Calculated properties

Task: estimate the transition-state theory on r²SCAN+rVV10 result for the reaction [C5H7O2]* + HfCl4 → Cl* + [C5H7O2]HfCl3 at a full inhibitor layer of acetylacetone (enol) (bound by Hacac + NH2* → C5H7O2* + NH3; 3.4 per nm²) on a-Si$_3$N$_4$ with 4.3 NH$_2$/nm² and 4.3 NH/nm² (in-plane cell area 1.16 nm², pressure of the gas 10 Pa) (remark: not checked against measurements; its edge-sharing tetrahedra may be unusually reactive; one patch of a glass that a learned potential made; the slab has a lower form; with estimated vibrations).
Answer: log10 of the prefactor of the reaction from the adsorbed state in s⁻¹ (250 °C) 13.1 and log10 of the rate constant of the reaction from the adsorbed state in s⁻¹ (250 °C) -18.2

Q: What does PBE0-D3(BJ)/SMD//B3LYP-D4 give for the aqueous Ga(OH)F(H$_2$O)-OGa(OH)$_2$(H$_2$O) + HF + H$_3$O⁺ reaction (Ga–O cleavage, Ga$_2$O$_3$ cluster model) (with 3 extra waters treated explicitly, 1 mol L⁻¹ preassembled etchant, metal first coordinates the incoming group) (remark: this method missed its lab check; includes the metal's uptake of water; the metal may hold too few waters; forms with a further bridge, which can be much lower, were left out)?
A: The Gibbs energy of the reactant complex relative to the separated reactants (25 °C) is -36.6 kJ/mol, the Gibbs energy of the first transition state relative to the separated reactants (Ga-F forms, 25 °C) is -15.4 kJ/mol, the Gibbs energy of the intermediate relative to the separated reactants (with the bond whole and a new group other than water on the metal, 25 °C) is -58.1 kJ/mol, the Gibbs energy of the second transition state relative to the separated reactants (Ga-O breaks and H transfer, 25 °C) is -19.2 kJ/mol and the Gibbs energy of the product complex relative to the separated reactants (25 °C) is -38.8 kJ/mol.

Q: What does DFT-r2SCAN give for cubic PdIn (space group Pm$\bar{3}$m) (remark: not checked against measurements)?
A: The squared Drude plasma energy is 64.1 eV².

Q: What does r²SCAN+rVV10 give for the reaction O-H* + MoO2Cl2 → O-MoOCl2(OH)* at a full inhibitor layer of acetic acid (bound by AcOH + OH* → C2H3O2* + H2O; 3.9 per nm²), less one molecule per cell, on amorphous Ta2O5 with 4.7 OH per nm² (1.27 nm² cell) (remark: not checked against measurements; one patch of a glass that a learned potential made; other bonds change too; the slab has a lower form)?
A: The reaction energy (from the separated reactants to the adsorbed products) is -1.20 eV.

Task: estimate the LAK on r²SCAN geometries result for an In atom (bonded to 5 O; 3.73 Å from the defect) at an O vacancy holding one H (charge +1; as H on metal; the missing O was bonded to 1 In, 1 Ga and 2 Zn; nearest metals Zn at 1.9 Å, Zn at 2.0 Å, Ga at 2.9 Å, Ga at 3.0 Å and In at 3.7 Å) in amorphous In-Ga-Zn-O (In:Ga:Zn = 4:2:3) (remark: such values missed their lab check, which had only other elements; a learned potential made the glass; includes a lasting rearrangement of the glass).
Answer: quadrupole coupling C_Q of ¹¹⁵In 184 MHz

Task: estimate the ωB97M-V//r²SCAN+rVV10 result for the reaction La(C2H5)2* + F* + Zn(C2H5)2(g) → La(C2H5)3* + ZnF(C2H5)(g) at a top La atom (originally bonded to 9 F) on LaF3(0001) (1.33 nm² cell) (remark: not checked against measurements; a state may be metastable).
Answer: reaction energy of the ligand's uptake 3.32 eV

Q: What does LDA on rescaled PBEsol geometries give for the (311) surface of Mo (space group Im-3m) (unreconstructed, vicinal to (211)) (remark: not checked against measurements)?
A: The work function is 4.2 eV.
Experiment gives Mo (bcc, Im-3m) a work function of 4.3 eV (approximate).

Task: estimate the PBEsol ΔSCF on r²SCAN+rVV10 geometries result for a Cl atom (in ClSi; bonded to Si) of reacted Si2Cl6 (split into ClSi (on Ru), 3 × Cl (on Ru) and Cl2Si (on Ru)) on clean Ru(0001) (at a coverage of 0.99/nm²) (remark: not checked against measurements; other products may be lower).
Answer: core-level Cl 2p3/2 binding-energy shift (relative to Cl bonded to Si in gaseous Si2Cl6, after adding the adsorbate-free surface's work function) -1.97 eV

Task: estimate the HSE06 on r²SCAN geometries result for an O atom (bonded to 3 In and 1 Zn; 3.18 Å from the defect) at interstitial H (charge -1; as a hydroxyl; nearest metals In at 2.3 Å, In at 2.7 Å, Zn at 2.8 Å, In at 2.8 Å and Zn at 3.0 Å) in a-In-Zn-O (cation ratio In:Zn = 1:1) (remark: such values missed their lab check; a learned potential made the glass; it may ionize in a larger cell; metals trap two of the electrons, and in HSE06 such forms are almost never as stable as charge +1; includes a lasting rearrangement of the glass).
Answer: quadrupole coupling C_Q of ¹⁷O 2.44 MHz

Q: What does transition-state theory on HSE06-D3(BJ)//r²SCAN+rVV10 give for (tert-butyl)phosphine adsorbed on Si(110), with one H on each top Si atom (1.25 nm² cell) (remark: not checked against measurements)?
A: The log10 of the rate constant of molecular desorption in s⁻¹ (150 °C) is 12.5.

Task: estimate the r²SCAN+rVV10 result for HfCp(NMe2)3 adsorbed on hydroxylated monoclinic ZrO2(-111), with 4.5 bridging OH per nm² (coverage 0.75 per nm², intact) (remark: at best metastable, as a reacted form is lower in r2SCAN+rVV10).
Answer: shortest bond from adsorbate N to surface Zr 2.60 Å, shortest bond from adsorbate Hf to surface O 2.33 Å, largest change in Hf-N bond length on adsorption 0.250 Å, largest change in Hf-C bond length on adsorption 0.059 Å and largest change in C-N bond length on adsorption 0.027 Å

Task: estimate the DFT-r2SCAN result for ZrBe5 (space group P6/mmm).
Answer: lattice constant a 4.564 Å and lattice constant c 3.459 Å
Experiment gives it a = 4.564, c = 3.485 Å (CaCu5 type).

Task: estimate the LAK on r²SCAN geometries result for an O atom (neighbours Ga at 1.82 Å (which has 4 O), Zn at 1.90 Å (4 O), In at 2.10 Å (4 O); 3.04 Å from the defect) at an O vacancy (charge +1; the missing O was bonded to 1 In and 1 Ga; nearest metals Ga at 1.9 Å, In at 1.9 Å, In at 3.2 Å, Zn at 3.5 Å and Zn at 3.9 Å) in low-density amorphous InGaZnO$_4$ (4.75 g/cm³) (remark: a learned potential made the glass; this form is never the stable one in HSE06).
Answer: net s spin on the atom (in its PAW sphere) 0.004 electrons and net p spin on the atom (in its PAW sphere) 0.071 electrons

Task: estimate the RPBE on r²SCAN geometries result for the Mo$_\text{i}$ defect in trigonal ditantalum nitride (space group P$\bar{3}$1m) (remark: not checked against measurements; a lower, disordered structure isn't counted; it pushes an atom of N off its site).
Answer: solution energy (against bulk Mo) 8.08 eV

Q: What does r²SCAN+rVV10 give for the reaction O-H* + SiH2(NEt2)2 → O-SiH2(NEt2)* + HNEt2 (SiH2(NEt2)2 = bis(diethylamino)silane) at a full inhibitor layer of (dimethylamino)trimethylsilane (bound by SiMe3(NMe2) + H* → SiC3H9* + C2H7N; 0.7 per nm²) on methylated amorphous SiO$_2$ with 2.8 × 10¹⁴ Si-CH$_3$/cm² and 1.4 × 10¹⁴ OH/cm² (SiOCH model) (1.45 nm² surface unit cell) (remark: not checked against measurements; one patch of a glass that a learned potential made; the by-product is still bonded; the slab may have a lower form)?
A: The reaction energy (from the separated reactants to an intermediate that still holds the by-product) is -0.71 eV.

Task: estimate the harmonic transition-state theory on r²SCAN+rVV10//rev-vdW-DF2 result for CH$_4$(ads) → CH$_3$(ads) + H(ads) on Si-terminated RhSi(011) (MnP type, axes b < a < c) (remark: the same calculation in rev-vdW-DF2 missed its lab check on barriers).
Answer: log10 of the forward rate constant in s⁻¹ (200 °C) -0.3, log10 of the forward rate constant in s⁻¹ (300 °C) 1.5, log10 of the forward rate constant in s⁻¹ (400 °C) 2.8, log10 of the backward rate constant in s⁻¹ (300 °C, per site at unit coverages) -0.5 and log10 of the reaction probability per collision from the gas (300 °C) -9.6

Q: What does rev-vdW-DF2//r²SCAN+rVV10 give for the ligand transfer O* + TiF4 → O-TiF3* + F*, which hands F to a top Hf atom (originally bonded to 6 O) on clean m-HfO$_2$($\bar{1}$11) (surface unit cell of 1.31 nm²) (remark: not checked against measurements; a higher saddle may lie on the way; the barrier may be largely the molecule's release from another site)?
A: The activation barrier (from the adsorbed state) is 0.24 eV, the transition-state energy (relative to the separated reactants) is -2.16 eV, the reverse barrier is 0.08 eV and the overall barrier (largest rise from any state to a later one) is 0.24 eV.

Task: estimate the RPBE result for the Σ33 (714)[11-2] symmetric tilt grain boundary in fcc Al (remark: the same calculation in r2SCAN missed its lab check).
Answer: grain boundary energy 0.501 J/m²

Q: What does HISS + transition-state theory with r²SCAN prefactors give for interstitial H in amorphous In-Ga-Zn oxide (In:Ga:Zn = 1:4:1) (remark: a learned potential made the glass; the activation energy is too high, to judge by measurements)?
A: The standard deviation over samples of the activation energy of the defect's diffusivity (charge +1, 100 to 400 °C) is 0.10 eV.

Q: What does ωB97M-V/SMD//B3LYP-D4 give for aqueous Si-Br bond hydrolysis in the halogen-etched Si model cluster Si(SiH$_3$)$_3$-Br (associative reaction in pure water with 3 more waters included explicitly) (remark: this method missed its lab check; no saddle was found, so a constrained structure stands in for it)?
A: The Gibbs energy of the first transition state relative to the separated reactants (Si-O forms, 25 °C) is 22.1 kJ/mol.

Q: What does DFT-r2SCAN give for an In atom (bonded to 5 O; 2.52 Å from the defect) at interstitial H (charge -1; as a hydroxyl; nearest metals In at 2.4 Å, In at 2.5 Å, In at 2.6 Å, Ga at 2.9 Å and In at 2.9 Å) in amorphous In-Ga oxide (In:Ga = 3:1) (remark: not checked against measurements; a learned potential made the glass; it may ionize in a larger cell; metals trap two of the electrons, and in HSE06 such forms are almost never as stable as charge +1; without the cell's charged background, about 0.2 eV higher per unit of positive charge; with the core hole its sign may differ)?
A: The initial-state In 1s binding-energy shift (relative to its element's mean in the defect-free film) is 0.24 eV and the initial-state In 1s binding-energy shift (relative to the same atom without the defect) is -0.15 eV.

Task: estimate the harmonic transition-state theory on rev-vdW-DF2 result for the fragmentation of an adsorbed star-shaped C4 cluster into adsorbed CCC and a carbon adatom on silicon-terminated Mo$_3$Si(110) (star-C4: three bare carbon atoms around a fourth) (remark: this method missed its lab check on barriers; the surface itself rearranges).
Answer: log10 of the forward rate constant in s⁻¹ (200 °C) 10.3, log10 of the forward rate constant in s⁻¹ (300 °C) 10.8, log10 of the forward rate constant in s⁻¹ (400 °C) 11.2 and log10 of the backward rate constant in s⁻¹ (300 °C, per site at unit coverages) 7.4

Q: What does PBE0-D3(BJ)//ωB97X-D3(BJ) give for the gas-phase dissociation GeH3(NEt2) → GeH3 + NEt2 (remark: not checked against measurements)?
A: The bond dissociation energy at 0 K is 2.80 eV.

Q: What does r²SCAN ΔSCF on r²SCAN+rVV10 geometries give for a C atom (bonded to 3 H and C; one of 2 alike) of intact adsorbed iPrOH on clean TiN(100) (at a coverage of 0.86/nm²) (remark: its lab check passed, but had no case like this; the hole is probably overscreened in this small cell)?
A: The core-level C 1s binding energy (from the Fermi level, calibrated to one measured line) is 286.42 eV.

Task: estimate the HSE06 on r²SCAN+rVV10 geometries result for AlN in the NaCl (B1) structure containing 16.7% zinc and 8.33% vanadium on the metal sites (stress-free, Al$_{36}$Zn$_8$V$_4$N$_{48}$ SQS supercell, one configuration) (remark: not checked against measurements).
Answer: highest filled level relative to the wurtzite phase's (aligned at the anions) 0.01 eV and lowest empty level relative to the wurtzite phase's (aligned at the anions) -0.16 eV

Task: estimate the PBEsol on r²SCAN geometries result for the (111) coherent twin boundary in cubic cadmium telluride (space group F$\bar{4}$3m) (rotational twin).
Answer: step in an electron's potential energy across the fault (going towards the cation face) 0.005 eV

Q: What does rev-vdW-DF2 on r²SCAN+rVV10 geometries give for the reaction Ta-N + HF → Ta-F + H-N of one molecule with one Ta-N bond in amorphous phase of Ta$_3$N$_5$ (single typical site: bond length 1.91 Å, Ta under attack with 5 N neighbors, departing N with 3 Ta neighbors and angles to the bond of 118° and 127°) (remark: the same calculation in r2SCAN+rVV10 missed its lab check on reaction energies; a learned potential made the glass; other bonds change too; the search is unsure in glasses with a metal; the molecule splits at another bond first; the attacked bond doesn't fully break)?
A: The reaction energy (from the free gas and the empty glass, negative if favourable) is -0.09 eV.

Task: estimate the HSE06 (partly with r²SCAN force constants) + T-matrix and Boltzmann transport result for the Cl$_\text{O}$ defect in rutile germania (space group P4$_2$/mnm) (q = +1, w/o free-carrier scattering, directional avg.) (remark: the same calculation in r2SCAN missed its lab check on dopants that give free carriers; the defect's scattering is probably a little low; rough, as an atom is too loosely held to be harmonic).
Answer: threshold defect concentration (lowering the lattice thermal conductivity at 300 K by 10%) 3.7e+19 cm⁻³ and threshold defect concentration (lowering the lattice thermal conductivity at 300 K by 50%) 6.8e+20 cm⁻³

Q: What does harmonic transition-state theory on optB88-vdW//rev-vdW-DF2 give for the dissociation of adsorbed CH$_3$C(CH$_2$)NH$_2$ into adsorbed CH$_3$C(CH)NH$_2$ and H on the Al/Ni-terminated NiAl(110) surface (remark: the same calculation in rev-vdW-DF2 missed its lab check on barriers)?
A: The log10 of the forward rate constant in s⁻¹ (200 °C) is 3.4, the log10 of the forward rate constant in s⁻¹ (300 °C) is 4.7, the log10 of the forward rate constant in s⁻¹ (400 °C) is 5.7, the log10 of the backward rate constant in s⁻¹ (300 °C, per site at unit coverages) is 6.8 and the log10 of the reaction probability per collision from the gas (300 °C) is -4.1.

Q: What does DFT-HSE06 give for interstitial Si inside the layer in free-standing monolayer 2H-WSe2 (remark: the same atoms are lower as another defect; such values missed their lab check)?
A: The transition level above valence band (+1/0) is -0.04 eV, the transition level below conduction band (+1/0) is 2.12 eV and the transition level relative to the vacuum level (+1/0) is -5.52 eV.

Q: What does transition-state theory on rev-vdW-DF2//r²SCAN+rVV10 (no better than guessing on published processes) give for the initial uptake of bis(ethylbenzene)molybdenum after the inhibitor bis(dimethylamino)dimethylsilane (100 Pa; a full layer wherever it stays) on clean (110) surface of molybdenum in comparison with amorphous SiO$_2$ bearing 4.1 OH per square nanometer (at 10 Pa precursor) (remark: this method missed its lab check on sticking probabilities; first steps on ideal surfaces, not a film's selectivity; one patch of a glass that a learned potential made; the slab has a lower form; this approach missed its lab check on selectivity; uptake on Mo(110) may be too high; uptake on SiO2 is rough)?
A: The log10 of the uptake rate on Mo(110) over that on SiO2 (150 °C) is 12.2 and the log10 of the uptake rate on Mo(110) over that on SiO2 (250 °C) is 9.4.

Task: estimate the PBEsol + Boltzmann transport result for hexagonal HfRuP (space group P$\bar{6}$2m) (remark: the same calculation in r2SCAN missed its lab check; the phonons aren't converged; the lattice has imaginary phonons at 295 K in one or more functionals; the mean free path is too short for Boltzmann transport to be reliable).
Answer: phonon-limited resistivity at 295 K (along a) 417 μΩ cm, phonon-limited resistivity at 295 K (along c) 78.0 μΩ cm and phonon-limited resistivity at 295 K (averaged over directions) 170 μΩ cm